Q: What does DFT-PBEsol give for Ti6Ir7Al16 (space group Fm-3m)?
A: The E$_f$ is -0.75 eV atom⁻¹.

Q: What does DFT (LDA) give for a 2D form of hexagonal Ni$_3$GeTe$_2$ (space group #194) (layer count 1)?
A: The E$_f$ is -0.18 eV atom⁻¹.

Task: estimate the DFT-r2SCAN result for trigonal Y$_2$ZrRh$_3$ (space group #164).
Answer: E$_f$ -0.85 eV atom⁻¹

Q: What does rev-vdW-DF2 give for monoclinic As$_2$OS$_2$ (space group #12)?
A: The E$_f$ is -0.53 eV atom⁻¹.

Task: estimate the AM05 result for monoclinic Si$_2$GeC$_2$ (space group #8) (remark: doubtful: it includes the strain energy of another functional's geometry).
Answer: E$_f$ 0.12 eV atom⁻¹

Task: estimate the DFT (LDA) result for tetragonal Ca$_2$LaCu (space group #99) (remark: doubtful: it includes the strain energy of another functional's geometry).
Answer: E$_f$ 0.02 eV atom⁻¹

Task: estimate the SOGGA result for La2Y6Ag3Au (space group I4mm).
Answer: E$_f$ -0.28 eV atom⁻¹

Q: What does DFT-PBEsol give for Mg6Zn2SeS5Te2 (space group Fmm2)?
A: The E$_f$ is -1.08 eV atom⁻¹.

Task: estimate the DFT (LDA) result for a 2D form of rhombohedral Ta$_2$WMoO$_{11}$ (space group #160) (layer count 1) (remark: doubtful: it includes the strain energy of another functional's geometry).
Answer: E$_f$ -2.66 eV atom⁻¹

Q: What does DFT-PBEsol give for monoclinic SrZrAs$_2$O$_8$ (space group #12)?
A: The E$_f$ is -2.22 eV atom⁻¹.

Task: estimate the BEEF-vdW result for NiCu2Zn3 (space group P-3m1) (remark: doubtful: it includes the strain energy of another functional's geometry).
Answer: E$_f$ -0.11 eV atom⁻¹

Q: What does r2SCAN+rVV10+SOC give for tetragonal Nb$_3$Ru$_4$Cu (space group #139) (remark: doubtful: it includes the strain energy of another functional's geometry)?
A: The E$_f$ is -0.27 eV atom⁻¹.

Q: What does r2SCAN+rVV10 give for a 2D form of trigonal Sn$_2$PtSe$_6$ (space group #162) (layer count 1)?
A: The E$_f$ is -0.40 eV atom⁻¹.

Task: estimate the PET-MAD-S 1.6 (machine-learned potential) result for tetragonal ScTe$_4$ (space group #124).
Answer: E$_f$ -0.65 eV atom⁻¹

Q: What does DFT-HSE06 give for orthorhombic V$_{15}$W (space group #65) (remark: doubtful: it relaxed to a cell whose proportions differ from the given one's by over 8%)?
A: The E$_f$ is -0.02 eV atom⁻¹.

Q: What does DFT-PBEsol give for trigonal TiPd$_7$Cu$_4$ (space group #164)?
A: The E$_f$ is -0.22 eV atom⁻¹.